First-principles data

a-InGaZnO4, O atom (of a hydroxyl; neighbours In at 2.12 Å (which has 6 O), In at 2.13 Å (6 O); H at 0.963 Å; 0.96 Å from the defect) at interstitial H (charge +1; as a hydroxyl; nearest metals In at 2.6 Å, In at 2.7 Å, Ga at 3.0 Å, Ga at 3.0 Å and Zn at 3.4 Å), 1 eV broadening, energy scale calibrated to ZnO's measured peak
functional: r2SCAN with a full core hole
remark: such values missed their lab check; a learned potential made the glass
oxygen K-edge photoabsorption onset (defined by σ reaching 0.25 Mb): 533.03 eV
E_centroid (O K-edge XAS, 528–548 eV): 539.56 eV
X-ray absorption peak energy Ep (O K edge, 1st of 3 peaks): 534.6 eV
position of the 2nd of 3 oxygen K-edge absorption peaks: 539.4 eV
O K-edge XAS peak energy E_peak (3rd of 3): 545.3 eV

amorphous In-Ga-Zn-O (In:Ga:Zn = 1:1:4), O atom (neighbours Zn at 1.93 Å (which has 4 O), Zn at 1.94 Å (4 O), Zn at 1.94 Å (4 O), In at 2.16 Å (6 O)), defect-free, quenched sample 2, 1 eV broadening, energy scale calibrated to ZnO's measured peak
functional: r2SCAN with a full core hole
remark: such values missed their lab check; a learned potential made the glass
oxygen K-edge photoabsorption onset (defined by σ reaching 0.25 Mb): 532.23 eV
E_centroid (O K-edge XAS, 528–548 eV): 539.00 eV
X-ray absorption peak energy Ep (O K edge, 1st of 4 peaks): 534.7 eV
position of the 2nd of 4 oxygen K-edge absorption peaks: 536.7 eV
O K-edge XAS peak energy E_peak (3rd of 4): 538.0 eV
4th peak energy in O K-XANES (of 4 peaks): 541.6 eV

non-crystalline In-Ga oxide of metal composition In:Ga = 3:1, O atom (neighbours In at 2.13 Å (which has 7 O), In at 2.14 Å (5 O), In at 2.16 Å (6 O), In at 2.32 Å (6 O)), defect-free, quenched sample 1, 1 eV broadening, energy scale calibrated to ZnO's measured peak
functional: r2SCAN with half a core hole
remark: such values missed their lab check; a learned potential made the glass
oxygen K-edge photoabsorption onset (defined by σ reaching 0.25 Mb): 531.61 eV
E_centroid (O K-edge XAS, 528–548 eV): 538.48 eV
X-ray absorption peak energy Ep (O K edge, 1st of 2 peaks): 533.6 eV
position of the 2nd of 2 oxygen K-edge absorption peaks: 537.8 eV

amorphous In-Ga-Zn-O (In:Ga:Zn = 1:3:6), O atom (neighbours Zn at 1.93 Å (which has 4 O), Zn at 1.99 Å (4 O), Ga at 2.06 Å (5 O), In at 2.12 Å (6 O)), defect-free, quenched sample 4, 1 eV broadening, energy scale calibrated to ZnO's measured peak
functional: r2SCAN with half a core hole
remark: such values missed their lab check; a learned potential made the glass
oxygen K-edge photoabsorption onset (defined by σ reaching 0.25 Mb): 532.29 eV
E_centroid (O K-edge XAS, 528–548 eV): 539.13 eV
X-ray absorption peak energy Ep (O K edge, 1st of 3 peaks): 535.2 eV
position of the 2nd of 3 oxygen K-edge absorption peaks: 538.1 eV
O K-edge XAS peak energy E_peak (3rd of 3): 540.6 eV

amorphous In-Ga-Zn-O (In:Ga:Zn = 2:2:1), O atom (neighbours Zn at 1.89 Å (which has 4 O), In at 2.05 Å (6 O), In at 2.12 Å (6 O)), defect-free, quenched sample 3, 1 eV broadening, energy scale calibrated to ZnO's measured peak
functional: r2SCAN with half a core hole
remark: such values missed their lab check; a learned potential made the glass
oxygen K-edge photoabsorption onset (defined by σ reaching 0.25 Mb): 531.50 eV
E_centroid (O K-edge XAS, 528–548 eV): 538.74 eV
X-ray absorption peak energy Ep (O K edge, 1st of 3 peaks): 533.1 eV
position of the 2nd of 3 oxygen K-edge absorption peaks: 539.7 eV
O K-edge XAS peak energy E_peak (3rd of 3): 543.0 eV

non-crystalline In-Ga oxide of metal composition In:Ga = 1:1, O atom (neighbours In at 2.16 Å (which has 6 O), In at 2.16 Å (6 O), In at 2.22 Å (5 O), In at 2.32 Å (4 O); 3.7 Å from the defect) at an O vacancy (charge 0; the missing O was bonded to 4 In; nearest metals In at 1.7 Å, In at 2.1 Å, In at 2.5 Å, In at 2.6 Å and Ga at 3.8 Å), 1 eV broadening, energy scale calibrated to ZnO's measured peak
functional: r2SCAN with a full core hole
remark: such values missed their lab check; a learned potential made the glass; includes a lasting rearrangement of the glass
oxygen K-edge photoabsorption onset (defined by σ reaching 0.25 Mb): 531.46 eV
E_centroid (O K-edge XAS, 528–548 eV): 538.37 eV
X-ray absorption peak energy Ep (O K edge, 1st of 3 peaks): 533.3 eV
position of the 2nd of 3 oxygen K-edge absorption peaks: 536.0 eV
O K-edge XAS peak energy E_peak (3rd of 3): 540.9 eV

amorphous In-Ga-Zn-O (In:Ga:Zn = 1:1:2), O atom (neighbours Ga at 1.82 Å (which has 4 O), Zn at 1.94 Å (4 O), In at 2.19 Å (5 O)), defect-free, quenched sample 3, rearranged to a lower form, 1 eV broadening, energy scale calibrated to ZnO's measured peak
functional: r2SCAN with half a core hole
remark: such values missed their lab check; a learned potential made the glass
oxygen K-edge photoabsorption onset (defined by σ reaching 0.25 Mb): 532.22 eV
E_centroid (O K-edge XAS, 528–548 eV): 538.52 eV
X-ray absorption peak energy Ep (O K edge, 1st of 3 peaks): 534.5 eV
position of the 2nd of 3 oxygen K-edge absorption peaks: 536.2 eV
O K-edge XAS peak energy E_peak (3rd of 3): 537.7 eV

amorphous In-Ga-Zn oxide (In:Ga:Zn = 4:2:3), O atom (of a hydroxyl; neighbours Zn at 2.09 Å (which has 5 O), In at 2.18 Å (6 O), In at 2.34 Å (6 O); H at 0.994 Å; 0.99 Å from the defect) at interstitial H (charge +1; as a hydroxyl; nearest metals Zn at 2.3 Å, In at 2.6 Å, In at 2.6 Å, Zn at 2.6 Å and In at 3.0 Å), 1 eV broadening, energy scale calibrated to ZnO's measured peak
functional: r2SCAN with a full core hole
remark: such values missed their lab check; a learned potential made the glass; the structure isn't a minimum in HSE06; includes a lasting rearrangement of the glass
oxygen K-edge photoabsorption onset (defined by σ reaching 0.25 Mb): 533.34 eV
E_centroid (O K-edge XAS, 528–548 eV): 539.30 eV
X-ray absorption peak energy Ep (O K edge, 1st of 2 peaks): 535.5 eV
position of the 2nd of 2 oxygen K-edge absorption peaks: 538.9 eV

amorphous In-Ga-Zn-O (In:Ga:Zn = 5:1:6), O atom (neighbours Zn at 1.96 Å (which has 4 O), Zn at 1.99 Å (5 O), Zn at 2.07 Å (4 O), In at 2.18 Å (5 O)), defect-free, quenched sample 4, 1 eV broadening, energy scale calibrated to ZnO's measured peak
functional: r2SCAN with half a core hole
remark: such values missed their lab check; a learned potential made the glass
oxygen K-edge photoabsorption onset (defined by σ reaching 0.25 Mb): 531.61 eV
E_centroid (O K-edge XAS, 528–548 eV): 538.83 eV
X-ray absorption peak energy Ep (O K edge, 1st of 3 peaks): 535.6 eV
position of the 2nd of 3 oxygen K-edge absorption peaks: 541.1 eV
O K-edge XAS peak energy E_peak (3rd of 3): 545.9 eV

amorphous In-Ga-Zn-O (In:Ga:Zn = 2:1:1), random O atom, defect-free
functional: LAK with a full core hole on r2SCAN geometries
remark: such values missed their lab check; a learned potential made the glass
arithmetic mean of the oxygen K-edge onsets of the 4 sites whose bonding environment is 3 In (defined at 0.25 Mb, 1 eV spectral broadening, energy axis calibrated with the measured ZnO peak): 531.02 eV
average O K-edge NEXAFS onset energy (5 sites each bonded to 3 In and 1 Zn, 0.25 Mb cross-section criterion, 1 eV broadening, aligned using the experimental ZnO peak): 531.62 eV
arithmetic mean of the oxygen K-edge onsets of the 5 sites whose bonding environment is 4 In (defined at 0.25 Mb, 1 eV spectral broadening, energy axis calibrated with the measured ZnO peak): 531.46 eV
average O K-edge NEXAFS onset energy (3 sites each bonded to 1 In and 2 Ga, 0.25 Mb cross-section criterion, 1 eV broadening, aligned using the experimental ZnO peak): 532.35 eV
centroid of the O K-edge X-ray absorption spectrum between 528 and 548 eV, broadened by 1 eV, aligned to the experimental peak of ZnO and averaged over 32 sites: 538.40 eV
lowest O K-edge XAS centroid among 32 sites (528–548 eV window, 1 eV broadening, aligned to the experimental peak of ZnO): 538.04 eV

amorphous In-Ga-Zn-O (In:Ga:Zn = 5:1:3), O atom (of a hydroxyl; neighbours In at 2.09 Å (which has 6 O), In at 2.15 Å (6 O); H at 1.002 Å; 1.0 Å from the defect) at interstitial H (charge +1; as a hydroxyl; nearest metals In at 2.5 Å, In at 2.5 Å, In at 3.0 Å, In at 3.0 Å and In at 3.0 Å), 1 eV broadening, energy scale calibrated to ZnO's measured peak
functional: LAK with a full core hole on r2SCAN geometries
remark: such values missed their lab check; a learned potential made the glass
oxygen K-edge photoabsorption onset (defined by σ reaching 0.25 Mb): 532.96 eV
E_centroid (O K-edge XAS, 528–548 eV): 539.22 eV
X-ray absorption peak energy Ep (O K edge, 1st of 3 peaks): 535.2 eV
position of the 2nd of 3 oxygen K-edge absorption peaks: 537.5 eV
O K-edge XAS peak energy E_peak (3rd of 3): 539.7 eV

amorphous In-Ga-Zn-O (In:Ga:Zn = 3:1:1), O atom (neighbours Ga at 2.05 Å (which has 5 O), Zn at 2.05 Å (4 O), In at 2.11 Å (5 O), In at 2.12 Å (5 O)), defect-free, quenched sample 3, 1 eV broadening, energy scale calibrated to ZnO's measured peak
functional: r2SCAN with half a core hole
remark: such values missed their lab check; a learned potential made the glass
oxygen K-edge photoabsorption onset (defined by σ reaching 0.25 Mb): 531.91 eV
E_centroid (O K-edge XAS, 528–548 eV): 538.75 eV
X-ray absorption peak energy Ep (O K edge, 1st of 3 peaks): 535.0 eV
position of the 2nd of 3 oxygen K-edge absorption peaks: 538.6 eV
O K-edge XAS peak energy E_peak (3rd of 3): 544.3 eV